Simulation summary

Crystal & Space group & System & Theory & Remark & Result \\
\hline
amorphous In-Ga-Zn oxide (In:Ga:Zn = 1:3:2) & - & Ga atom (with a share of the trapped electrons; neighbours O at 1.92, 1.93 and 1.94 Å; nearest metal Zn at 2.56 Å; 1.55 Å from the defect) at an O vacancy (charge 0; the missing O was bonded to 2 Ga and 2 Zn; nearest metals Zn at 1.5 Å, Ga at 1.5 Å, Zn at 2.3 Å, Ga at 2.3 Å and Ga at 3.5 Å) & r2SCAN & a learned potential made the glass & gain of s electrons in the atom's sphere (relative to the same atom without the defect) 0.10 \\
HfO$_2$ glass & - & reaction Hf-O + H2S → Hf-SH + H-O of one molecule with one Hf-O bond, local geometry of one bond selected for a low transition state: length 2.12 Å, Hf–O–Hf angles involving it 103° and 141°, 7 O nearest neighbours at the attacked Hf, 3 Hf at the leaving O & r2SCAN+rVV10 & this method missed its lab check on reaction energies; a learned potential made the glass; other bonds change too; the search is unsure in glasses with a metal; the attacked bond doesn't fully break & free energy of reaction (each gas at 1 bar, 25 °C) 1.28 eV; free energy of reaction (each gas at 1 bar, 400 °C) 1.94 eV; free energy of reaction (each gas at 1 bar, 900 °C) 2.79 eV \\
amorphous InGaZnO4 & - & reaction Ga-O + NH3 → Ga-NH2 + H-O of one molecule with one Ga-O bond, at one 1.91 Å bond picked for a low transition state, with the attacked Ga bonded to 5 O, and the leaving O to 2 Ga and 1 In at angles of 104° and 105° to the bond & r2SCAN on r2SCAN+rVV10 geometries & the same calculation in r2SCAN+rVV10 missed its lab check on reaction energies; a learned potential made the glass; other bonds change too; the search is unsure in glasses with a metal & reaction energy (from the free gas and the empty glass, negative if favourable) 0.47 eV \\
corundum (alumina) & - & Y$_{Al}$–Zn$_{Al}$ complex, charge +1, spin 1, about C1 symmetry, nucleus: Zn with 4 O at 1.87 to 2.05 Å, part of the defect, 2.51 Å from the atom with the most spin & PBEsol on HSE06 geometries & the isotropic part lacks core polarization & isotropic ⁶⁷Zn hyperfine coupling a -8.35 MHz; axial ⁶⁷Zn hyperfine coupling b (A∥ = a + 2b) -2.15 MHz \\
(101) surface of α-cristobalite SiO$_2$ with a single-silanol density of 4.9 nm⁻² & - & etch step (*NH)Si(CH3)3 + HF(g) → *NH2 + SiF(CH3)3(g) (HF breaking the last Si-N back bond), lateral cell size: 1.63 nm² & r2SCAN+rVV10 & the saddle covers only a later part of the step & zero-point correction to the activation barrier (from the adsorbed state) 0.06 eV; zero-point correction to the transition-state energy (relative to the separated reactants) 0.15 eV \\
CH$_3$CHOH adsorbed on CH$_3$-precovered Ru(0001) with 5.9 CH$_3$ per nm² & - & periodic surface cell of 1.02 square nanometres & rev-vdW-DF2 & this method missed its lab check on clean surfaces & formation energy (against CH4(g), H2O(g) and H2(g)) 1.70 eV; change in adsorption energy from the clean surface (positive if weaker) 0.47 eV \\
anatase (titanium dioxide) & - & Ni$_{Ti}$ center, q = 0 & r2SCAN & such values missed their lab check; metastable, as the same atoms form a lower defect & initial-state O 1s binding-energy shift from the perfect crystal (mean over 4 atoms 1.9 Å from the defect's centre, the lower in value of 2 sorts there) 0.29 eV; initial-state O 1s binding-energy shift from the perfect crystal (mean over 2 atoms 1.9 Å from the defect's centre, the higher in value of 2 sorts there) 0.43 eV; initial-state O 1s binding-energy shift from the perfect crystal (one atom 3.9 Å from the defect's centre) -0.02 eV; initial-state O 1s binding-energy shift from the perfect crystal (mean over 2 atoms 4.2 Å from the defect's centre) 0.08 eV \\
amorphous In-Ga-O with In:Ga = 1:1 & - & hydroxyl's H at interstitial H (charge -1; with two electrons trapped on metals) & HSE06 on r2SCAN geometries & such values missed their lab check, which had only other elements; a learned potential made the glass; some sites may ionize in a larger cell; some sites aren't minima in HSE06; most sites include a lasting rearrangement of the glass; most sites are probably less stable than at charge +1 & size of the quadrupole coupling C_Q of ²H (mean over 32 sites) 0.229 MHz; size of the quadrupole coupling C_Q of ²H (lowest of 32 sites) 0.146 MHz; size of the quadrupole coupling C_Q of ²H (highest of 32 sites) 0.293 MHz; scatter (1σ) of the size of the quadrupole coupling C_Q of ²H (over 32 sites) 0.045 MHz; size of the quadrupole coupling C_Q of ²H (mean over the 3 sites where its O is bonded to 2 Ga) 0.190 MHz; size of the quadrupole coupling C_Q of ²H (mean over the 9 sites where its O is bonded to 2 In and 1 Ga) 0.242 MHz \\
c-boron nitride & - & N$_{B}$ center, net spin moment: 0 μB for charge +2, 1 μB for charge +1 & HISS & such values missed their lab check & vertical emission energy if radiative (electron capture at charge +2) 1.34 eV; vertical photoionization energy (electron release from charge +1) 6.55 eV; vertical emission energy if radiative (hole capture at charge +1) 0.11 eV; vertical photoionization energy (hole release from charge +2) 5.31 eV \\
WF$_6$ on clean β-Si$_3$N$_4$(10$\bar{1}$0) & - & non-dissociative adsorption, θ = 0.76 nm⁻² & r2SCAN+rVV10 & the gap nearly closes, so it's sensitive to the cell and method; at best metastable, as a reacted form is lower in r2SCAN+rVV10; a bond of the surface opens & nonlocal dispersion term of the adsorption energy -0.24 eV \\
monoclinic ZrO2 & P21/c & Nb on Zr's site next to a vacancy of O, charge +2, spin 1/2, on the O site with 3 Zr at a mean 2.09 Å, about C1 symmetry, nucleus: Zr with 6 O at 2.04 to 2.24 Å, 3.57 Å from the atom with the most spin & DD-PBE0 on HSE06 geometries & hardly checked against measurements for such a metal; the isotropic part is numerically unsure by about 3 MHz; the isotropic part lacks core polarization & isotropic ⁹¹Zr hyperfine coupling a 8.40 MHz \\
In-Ga-Zn oxide (amorphous, 2:3:1 metal atomic ratio) & - & O atom (neighbours Ga at 1.84 Å (which has 5 O), Ga at 1.86 Å (5 O), Zn at 1.94 Å (5 O)), undefected host, quenched structure no. 1, broadening width 1 eV, energies corrected to reproduce the experimental peak in ZnO & LAK with a full core hole on r2SCAN geometries & such values missed their lab check; a learned potential made the glass & onset of the O K-edge absorption (where the cross-section reaches 0.25 Mb) 532.43 eV; centroid of the O K-edge absorption (over 528 to 548 eV) 538.96 eV; peak energy of the O K-edge absorption (1st of 4 peaks) 534.7 eV; peak energy of the O K-edge absorption (2nd of 4 peaks) 536.7 eV; peak energy of the O K-edge absorption (3rd of 4 peaks) 540.8 eV; peak energy of the O K-edge absorption (4th of 4 peaks) 543.8 eV \\
the aqueous cleavage of the Ge-Si bond of Ge(SiH3)3-SiH3 (a cluster model of SiGe) by water (helped by NH3) & - & 3 further explicit waters, etchant at 1 mol/L, direct path with no adduct & r2SCAN-D4/SMD//B3LYP-D4 & this method missed its lab check & Gibbs energy of the reactant complex relative to the separated reactants (25 °C) 32.2 kJ/mol; Gibbs energy of the first transition state relative to the separated reactants (Ge-O forms and Ge-Si breaks, 25 °C) 173.0 kJ/mol; Gibbs energy of the intermediate relative to the separated reactants (with the bond broken and a new group on the center, 25 °C) 152.8 kJ/mol; Gibbs energy of the second transition state relative to the separated reactants (H transfer, 25 °C) 149.4 kJ/mol; Gibbs energy of the product complex relative to the separated reactants (25 °C) 52.7 kJ/mol \\
cubic yttrium oxide & Ia$\bar{3}$ & Al$_{Y}$–Hf$_{Y}$ complex, charge +1, C1 symmetry, atom: the defect's Al, with 4 O as neighbours & r2SCAN & the structure may be metastable in r2SCAN & single-atom (Einstein) wavenumber (stiffest axis, with all other atoms held) 483 cm-1; single-atom (Einstein) wavenumber (middle axis, with all other atoms held) 448 cm-1; single-atom (Einstein) wavenumber (softest axis, with all other atoms held) 365 cm-1 \\
wurtzite ZnO with Y on 12.5% of the cation sites and compensating vacancies on 6.25% of the cation sites & - & stress-free, one quasi-random Zn39Y6O48 cell & r2SCAN+rVV10 & - & mean Born effective charge of Zn (perpendicular to c) 2.05 e; mean Born effective charge of Zn (along c) 2.11 e; mean Born effective charge of Y (perpendicular to c) 3.60 e; mean Born effective charge of Y (along c) 3.77 e; mean Born effective charge of O (perpendicular to c) -2.11 e; mean Born effective charge of O (along c) -2.19 e \\
x = 1.75 composition of a-SiOₓ modeled by Si$_{40}$O$_{70}$ & - & reaction Si-Si + HBr → Si-Br + H-Si of one molecule with one Si-Si bond, attack at Si bearing 3 O and 1 Si, leaving Si bearing 3 O and 1 Si at 107°, 110° and 112° to the reacting bond, one 2.37 Å bond chosen for low transition-state energy & PBE0-D3(BJ) on r2SCAN+rVV10 geometries & not checked against measurements; the glass is a bond-switching model & energy of the molecule beside the bond before it reacts (relative to the free gas and the empty glass) -0.19 eV \\
single B atom on a pristine freestanding 1H-WS$_2$ monolayer & - & - & r2SCAN+rVV10 & barely checked against measurements; a lower state that displaces an atom of the sheet isn't counted & binding energy (at its deepest site, against the free atom, positive if bound) 2.06 eV \\
reaction SiH$_2$I$_2$* → SiHI$_2$* + H* on Si-terminated IrSi(011) (axes b < a < c) precovered with 5.1 F per nm² & - & periodic surface cell of 1.57 square nanometres & RPBE//rev-vdW-DF2 & not checked against measurements; it may split as it lands & reaction energy (each species adsorbed separately) -1.40 eV \\
gas-phase oxidative addition of SiH$_2$Cl$_2$ to Ru(CH$_2$CHCHCH$_2$)(CO)$_2$ to form RuH(CH$_2$CHCHCH$_2$)(SiHCl$_2$)(CO)$_2$ & - & - & r2SCAN-D4//ωB97X-D3(BJ) & the same calculation in ωB97M-V missed its lab check on transition metals' reaction enthalpies; a species has a lower, rearranged form; the bond is only partly broken in the product & reaction enthalpy at 298 K -128.3 kJ/mol \\
CuAl2 & I4/mcm & randomly placed Ta atoms on Al sites, 6.2 per 100 lattice sites, or 9% of the Al sites & PBEsol & - & typical distance from Ta to the nearest Ta 3.92 Å; typical distance from Ta to the nearest Cu 2.66 Å; typical distance from Ta to the nearest Al 2.68 Å; typical distance from Cu to the nearest Cu 2.40 Å; typical distance from Cu to the nearest Al 2.50 Å; typical distance from Al to the nearest Al 2.71 Å \\
ZnO (zinc oxide) & - & Cu$_{Zn}$–S$_{O}$ complex, charge +1, spin 1, about Cs symmetry, nucleus: O with 4 Zn at 1.95 to 1.98 Å, 5.34 Å from the atom with the most spin, mean of 2 alike & HSE06 & - & principal ¹⁷O hyperfine value (smallest in size) -0.94 MHz; principal ¹⁷O hyperfine value (middle in size) -0.94 MHz; principal ¹⁷O hyperfine value (largest in size) -6.81 MHz; core-polarization part of the isotropic ¹⁷O hyperfine coupling 1.62 MHz \\
hydrogen-passivated Si(100)-2×1 surface with one hydrogen atom on each dimer atom & - & etch step (*Si)2(*SiH)SiF + HF(g) + H2O(g) → (*Si)(*SiH)SiF2 + *SiH + H2O(g) (HF breaking the Si-Si back bond, with H2O as the proton's relay; doped with As; As in place of a subsurface Si, two bonds from the site), lateral cell size: 1.18 nm² & r2SCAN+rVV10 & a state is metallic, and so sensitive to the k-mesh & zero-point correction to the activation barrier (from the adsorbed state) -0.15 eV; zero-point correction to the transition-state energy (relative to the separated reactants) 0.01 eV; zero-point correction to the co-adsorption energy of both molecules before reaction 0.17 eV \\
AlN (aluminum nitride) & - & S$_{N}$–V$_{Al}$ complex, net spin moment: 3 μB for charge +1, 2 μB for charge 0 & HISS & the spin is unsure; such barriers missed their lab check, and real ones can be far lower & classical capture barrier from the configuration-coordinate curves (hole capture at charge 0) 0.42 eV; Marcus capture barrier (hole capture at charge 0) 0.40 eV \\
In-Ga-Zn oxide (amorphous, 2:1:3 metal atomic ratio) & - & Ga atom (bonded to 4 O; to 5 O without the defect; 2.41 Å from the defect) at an O vacancy (charge +2; the missing O was bonded to 1 In, 1 Ga and 2 Zn; nearest metals Zn at 2.1 Å, Zn at 2.3 Å, In at 2.4 Å, Ga at 2.4 Å and Zn at 3.3 Å) & HSE06 on r2SCAN geometries & such values missed their lab check; a learned potential made the glass & quadrupole coupling C_Q of ⁷¹Ga -15.0 MHz \\